Computed values

B2GP-PLYP-D3(BJ)//ωB97X-D3(BJ) predicts that gaseous AsI2⁻ (singlet, anion of: arsenic diiodide) (remark: a ground state's spin is unsure) has a S–T gap E_triplet − E_singlet (without ZPVE) of 0.05 eV. PBE0-D3(BJ)//ωB97X-D3(BJ) predicts that gaseous TaHF3⁻ (singlet, anion of: trifluorohydridotantalum) has a S–T gap E_triplet − E_singlet (without ZPVE) of 0.27 eV.